First-principles data

r2SCAN+rVV10 gives CO adsorbed on Si(100)-(2×1), with one H on each dimer atom (coverage 0.85 per nm², intact) (remark: at best metastable, as a reacted form is lower in r2SCAN+rVV10) a deformation energy of the surface of 0.00 eV, a deformation energy of the adsorbate of 0.00 eV, an interaction energy of the deformed adsorbate and surface of -0.15 eV, a nonlocal dispersion term of the adsorption energy of -0.11 eV, a zero-point energy change on adsorption of 0.02 eV and a highest harmonic wavenumber of the adsorbate of 2181 cm-1.
r2SCAN+rVV10 gives acetic acid adsorbed on dried amorphous SiO2, with strained, exposed Si and 1.4 free OH per nm² (associative (non-dissociative) adsorption at 0.69 nm⁻²) (remark: one small patch, and a learned potential made the glass; the surface is metastable, as it has a lower form; at best metastable, as a reacted form is lower in r2SCAN+rVV10) a deformation energy of the surface of 1.25 eV, a deformation energy of the adsorbate of 0.45 eV, an interaction energy of the deformed adsorbate and surface of -3.23 eV and a nonlocal dispersion term of the adsorption energy of -0.22 eV.
r2SCAN+rVV10 predicts that CoCp2 adsorbed on amorphous Si3N4 with 4.3 NH2 and 4.3 NH per nm² (associative (non-dissociative) adsorption at 0.86 nm⁻²) (remark: one small patch, and a learned potential made the glass; the surface is metastable, as it has a lower form) has a deformation energy of the surface of 0.02 eV, a deformation energy of the adsorbate of 0.01 eV, an interaction energy of the deformed adsorbate and surface of -0.75 eV and a nonlocal dispersion term of the adsorption energy of -0.45 eV.
r2SCAN+rVV10 predicts that MoO2Cl2 adsorbate on a hydroxylated monoclinic ZrO2(-111) surface with a bridging OH coverage of 4.5 per nm² (associative (non-dissociative) adsorption at 0.75 nm⁻²) (remark: a bond of the surface opens) has a deformation energy of the surface of 1.53 eV, a deformation energy of the adsorbate of 2.12 eV, an interaction energy of the deformed adsorbate and surface of -6.32 eV, a nonlocal dispersion term of the adsorption energy of -0.50 eV, a zero-point energy change on adsorption of 0.03 eV and a highest harmonic wavenumber of the adsorbate of 954 cm-1.
r2SCAN+rVV10 predicts that GaEt3 adsorbed on hydroxylated hexagonal La2O3(0001), with 10.0 OH per nm² (associative (non-dissociative) adsorption at 0.83 nm⁻²) (remark: one of several forms of this termination; the surface is metastable, as it has a lower form) has a deformation energy of the surface of 0.37 eV, a deformation energy of the adsorbate of 0.53 eV, an interaction energy of the deformed adsorbate and surface of -2.65 eV and a nonlocal dispersion term of the adsorption energy of -0.55 eV.
r2SCAN+rVV10 predicts that AlHMe2 adsorbed on bare Ru(0001) (associative (non-dissociative) adsorption at 0.99 nm⁻²) (remark: at best metastable, as a reacted form is lower in r2SCAN+rVV10) has a deformation energy of the surface of 0.26 eV, a deformation energy of the adsorbate of 0.63 eV, an interaction energy of the deformed adsorbate and surface of -3.88 eV and a nonlocal dispersion term of the adsorption energy of -0.51 eV.
r2SCAN+rVV10 gives adsorbed CF4 on a bare monoclinic HfO2 (-111) surface (associative (non-dissociative) adsorption at 0.76 nm⁻²) a deformation energy of the surface of 0.01 eV, a deformation energy of the adsorbate of 0.02 eV, an interaction energy of the deformed adsorbate and surface of -0.46 eV, a nonlocal dispersion term of the adsorption energy of -0.23 eV, a zero-point energy change on adsorption of 0.02 eV and a highest harmonic wavenumber of the adsorbate of 1280 cm-1.
r2SCAN+rVV10 gives Mo(C6H6)2 adsorbed on TiN(111), with a full layer of NH in the places of the next N (coverage 1.08 per nm², intact) (remark: an idealized termination) a deformation energy of the surface of 0.04 eV, a deformation energy of the adsorbate of 0.00 eV, an interaction energy of the deformed adsorbate and surface of -0.67 eV and a nonlocal dispersion term of the adsorption energy of -0.53 eV.
r2SCAN+rVV10 predicts that Ti(NMe2)4 adsorbed on amorphous InGaZnO4 with 6.9 OH per nm² (associative (non-dissociative) adsorption at 0.86 nm⁻²) (remark: one small patch, and a learned potential made the glass; the surface is metastable, as it has a lower form) has a deformation energy of the surface of 1.30 eV, a deformation energy of the adsorbate of 1.42 eV, an interaction energy of the deformed adsorbate and surface of -4.99 eV and a nonlocal dispersion term of the adsorption energy of -0.95 eV.
r2SCAN+rVV10 gives NiCp2 adsorbed on bare anatase TiO2(101) (associative (non-dissociative) adsorption at 0.86 nm⁻²) (remark: the gap nearly closes, so it's sensitive to the cell and method) a deformation energy of the surface of 0.11 eV, a deformation energy of the adsorbate of 0.04 eV, an interaction energy of the deformed adsorbate and surface of -0.90 eV and a nonlocal dispersion term of the adsorption energy of -0.39 eV.
r2SCAN+rVV10 predicts that Rh(acac)3 on the bare copper (111) surface (associative (non-dissociative) adsorption at 0.67 nm⁻²) has a deformation energy of the surface of 0.02 eV, a deformation energy of the adsorbate of 0.56 eV, an interaction energy of the deformed adsorbate and surface of -1.51 eV and a nonlocal dispersion term of the adsorption energy of -1.04 eV.
r2SCAN+rVV10 gives hexafluorobutadiene adsorbed on a free monolayer of h-BN (associative (non-dissociative) adsorption at 0.74 nm⁻²) a deformation energy of the surface of 0.00 eV, a deformation energy of the adsorbate of 0.06 eV, an interaction energy of the deformed adsorbate and surface of -0.54 eV and a nonlocal dispersion term of the adsorption energy of -0.34 eV.
r2SCAN+rVV10 predicts that PH3 on an initially clean (111) surface of Cu2O (associative (non-dissociative) adsorption at 0.81 nm⁻²) (remark: distant slab atoms move, so it may depend on the cell's size; the surface is metastable, as it has a lower form) has a deformation energy of the surface of 0.31 eV, a deformation energy of the adsorbate of 0.07 eV, an interaction energy of the deformed adsorbate and surface of -2.01 eV, a nonlocal dispersion term of the adsorption energy of -0.18 eV, a zero-point energy change on adsorption of 0.09 eV and a highest harmonic wavenumber of the adsorbate of 2450 cm-1.
r2SCAN+rVV10 predicts that pyridine adsorbed on bare θ-TaN(0001), ending in Ta (associative (non-dissociative) adsorption at 1.12 nm⁻²) (remark: the surface is metastable, as it has a lower form) has a deformation energy of the surface of 0.41 eV, a deformation energy of the adsorbate of 7.92 eV, an interaction energy of the deformed adsorbate and surface of -13.00 eV and a nonlocal dispersion term of the adsorption energy of -0.75 eV.
r2SCAN+rVV10 gives EtOH adsorbed on bare α-Al2O3(0001) (associative (non-dissociative) adsorption at 0.73 nm⁻²) a deformation energy of the surface of 0.29 eV, a deformation energy of the adsorbate of 0.05 eV, an interaction energy of the deformed adsorbate and surface of -2.10 eV and a nonlocal dispersion term of the adsorption energy of -0.24 eV.
r2SCAN+rVV10 predicts that methanol adsorbed on clean Rh(111) (associative (non-dissociative) adsorption at 1.01 nm⁻²) has a deformation energy of the surface of 0.03 eV, a deformation energy of the adsorbate of 0.02 eV, an interaction energy of the deformed adsorbate and surface of -0.87 eV, a nonlocal dispersion term of the adsorption energy of -0.25 eV, a zero-point energy change on adsorption of 0.04 eV and a highest harmonic wavenumber of the adsorbate of 3676 cm-1.
r2SCAN+rVV10 gives nitrogen atom adsorbed on the clean (110) facet of RuO2 (0.85 adsorbates per nm²) (remark: the slab's magnetism is unchecked; the slab's magnetism is probably much exaggerated; at best metastable, as a reacted form is lower in r2SCAN+rVV10) a deformation energy of the surface of 1.28 eV, an interaction energy of the deformed adsorbate and surface of -4.97 eV, a nonlocal dispersion term of the adsorption energy of -0.09 eV, a zero-point energy change on adsorption of 0.09 eV and a highest harmonic wavenumber of the adsorbate of 1050 cm-1.
r2SCAN+rVV10 predicts that HBr adsorbate on a clean NiSi(010) substrate, space group Pnma (No. 62, standard setting), b shortest (associative (non-dissociative) adsorption at 0.89 nm⁻²) (remark: the thin slab distorts; the surface is metastable, as it has a lower form; at best metastable, as a reacted form is lower in r2SCAN+rVV10) has a deformation energy of the surface of 0.06 eV, a deformation energy of the adsorbate of 0.00 eV, an interaction energy of the deformed adsorbate and surface of -0.49 eV, a nonlocal dispersion term of the adsorption energy of -0.18 eV, a zero-point energy change on adsorption of 0.03 eV and a highest harmonic wavenumber of the adsorbate of 2484 cm-1.
r2SCAN+rVV10 gives EtSH adsorbed on bare GaN(10-10) (coverage 1.01 per nm², intact) (remark: at best metastable, as a reacted form is lower in r2SCAN+rVV10) a deformation energy of the surface of 0.15 eV, a deformation energy of the adsorbate of 0.04 eV, an interaction energy of the deformed adsorbate and surface of -1.50 eV and a nonlocal dispersion term of the adsorption energy of -0.29 eV.
r2SCAN+rVV10 gives PH3 adsorbed on bare AlN(10-10) (coverage 1.08 per nm², intact) a deformation energy of the surface of 0.15 eV, a deformation energy of the adsorbate of 0.10 eV, an interaction energy of the deformed adsorbate and surface of -1.38 eV, a nonlocal dispersion term of the adsorption energy of -0.18 eV, a zero-point energy change on adsorption of 0.10 eV and a highest harmonic wavenumber of the adsorbate of 2493 cm-1.
r2SCAN+rVV10 predicts that Ta(NMe2)5 adsorbed on bare Ir(111) (associative (non-dissociative) adsorption at 0.98 nm⁻²) (remark: partly dissociated, with a bond stretched by over 18%) has a deformation energy of the surface of 0.85 eV, a deformation energy of the adsorbate of 5.31 eV, an interaction energy of the deformed adsorbate and surface of -8.19 eV and a nonlocal dispersion term of the adsorption energy of -1.86 eV.
r2SCAN+rVV10 gives AlMe3 adsorbed on bare InAs(110) (coverage 0.64 per nm², intact) a deformation energy of the surface of 0.19 eV, a deformation energy of the adsorbate of 0.58 eV, an interaction energy of the deformed adsorbate and surface of -2.02 eV and a nonlocal dispersion term of the adsorption energy of -0.35 eV.
r2SCAN+rVV10 gives WF6 adsorbed on a freestanding MoS2 monolayer with one S vacancy per 16 top-layer S sites (associative (non-dissociative) adsorption at 0.72 nm⁻²) a deformation energy of the surface of 0.00 eV, a deformation energy of the adsorbate of 0.00 eV, an interaction energy of the deformed adsorbate and surface of -0.33 eV and a nonlocal dispersion term of the adsorption energy of -0.26 eV.
r2SCAN+rVV10 predicts that adsorption structure of N2 on bare, non-hydroxylated β-Ga2O3(010) (associative (non-dissociative) adsorption at 0.73 nm⁻²) (remark: the surface is metastable, as it has a lower form) has a deformation energy of the surface of 0.05 eV, a deformation energy of the adsorbate of 0.00 eV, an interaction energy of the deformed adsorbate and surface of -0.45 eV, a nonlocal dispersion term of the adsorption energy of -0.12 eV, a zero-point energy change on adsorption of 0.04 eV and a highest harmonic wavenumber of the adsorbate of 2436 cm-1.